Computed values

| Formula | Space group | System | Method | Remark | E_vac − E_VBM [eV] |
|---|---|---|---|---|---|
| In2SiS3 | P-1 | sheet, 3 layers | rVV10 | - | 4.9 |
| (010) Sr2CdTeO6 surface | C2/m, #12 | slab thickness = 5.7 Å | HSEsol | - | 6.8 |
| TaVMo2O11 | R3m, #160 | two-dimensional structure, number of layers: 1 | r2SCAN+rVV10 | doubtful | 9.1 |
| (010) Al2Te3 surface | Cc, #9 | slab thickness = 6.3 Å | DFT (LDA) | - | 5.1 |
| (100) CsAgBr2 surface | P4/nmm, #129 | slab thickness = 10.4 Å | DFT-HSE06 | - | 6.2 |
| (110) KSrRhH6 surface | F-43m, #216 | slab thickness = 5.4 Å | DFT-PBEsol | - | 4.8 |
| (11-20) rhombohedral perovskite BaCeO3 surface | - | slab thickness = 12.5 Å | DFT-r2SCAN | - | 5.2 |
| Li3NbO4 | I4/mmm | (100) surface, 4.1 Å film | HISS+SOC | - | 7.6 |
| (11-20) CuPt-ordered GaP0.5As0.5 surface | - | slab thickness = 3.9 Å | HSEsol | - | 5.9 |
| (11-20) Pb3CdTe4 surface | R-3m, #166 | slab thickness = 6.7 Å | DFT-HSE06 | - | 5.0 |
| (101) ScCuOS surface | P4/nmm, #129 | slab thickness = 13.2 Å | sX-LDA | doubtful: the cells may differ in a second way, such as a distortion that only some of them made, so their differences needn't come from the stated change | 5.5 |
| (100) HCdOF surface | Pmn2_1, #31 | slab thickness = 12.1 Å | DFT-r2SCAN | - | 6.6 |
| (11-20) Cd2Zn2S3Se surface | R3m, #160 | slab thickness = 8.0 Å | HISS | - | 6.9 |
| (100) BaZnTiSe4 surface | P4/nbm, #125 | slab thickness = 4.1 Å | r2SCAN+D3(BJ) | - | 5.8 |
| Tl5Br4I | C2/m | (100) surface, 13.5 Å film | DFT-r2SCAN | - | 5.6 |
| InSbSe | - | two-dimensional structure | DFT-r2SCAN | doubtful | 5.4 |
| Na2CdSiSe4 | I-42m | (100) surface, 11.2 Å film | HISS | - | 6.8 |
| (100) ordered HgSe0.5Te0.5 surface | Pmn2_1, #31 | slab thickness = 4.5 Å | HSE12 | - | 5.8 |
| (11-20) BaOsF6 surface | R-3m, #166 | slab thickness = 7.5 Å | HISS | - | 7.5 |
| In3NP2 | Cmc21 | (110) surface, 11.5 Å film | vdW-DF-C09 | - | 5.2 |
| TiP2O6F2 | P-3m1, #164 | two-dimensional structure, 2 layers thick | rVV10 | - | 8.0 |
| (001) LaSe2 surface | P2_1/c, #14 | slab thickness = 4.2 Å | DFT-PBEsol | - | 5.9 |
| CsScGeBr6 | P312 | (11-20) surface, 10.5 Å film | DFT-HSE06 | - | 6.8 |
| NaTaBr6 | C2/m, #12 | two-dimensional structure, number of layers: 1 | HSE06+D3 | - | 7.7 |
| (110) NaGaO2 surface | I-42d, #122 | slab thickness = 3.7 Å | SCAN | - | 5.6 |
| (100) ordered CdS0.4Te0.6 surface | Imm2, #44 | slab thickness = 6.6 Å | GAM | - | 5.5 |
| (11-20) SrZrPI surface | R3m, #160 | slab thickness = 4.0 Å | DFT-HSE06 | - | 2.8 |
| Cd2SSe | I41/amd | (110) surface, 3.9 Å film | HISS | doubtful: this k-mesh is coarse for a metal | 6.1 |
| Ga2TeSe | - | neutral Ga-on-Te antisite in a sheet, 32-atom cell | HISS | doubtful | 5.4 |
| (010) ordered In0.5Al0.5Se surface | P-1, #2 | slab thickness = 5.0 Å | TM | - | 5.2 |
| (001) trirutile ZnTa2O6 surface | - | slab thickness = 4.6 Å | DFT-PBEsol | - | 8.1 |
| KMnVF6 | P312 | (11-20) surface, 5.5 Å film | r2SCAN+rVV10 | - | 4.7 |